## AlAsO₄ (space group #5)
PBEsol results
E − E(C2221 ordering): 164.2 meV/atom

## Ga₂AlN₃ (space group #22)
r2SCAN results
E − E(C2221 ordering): 1.819 meV/atom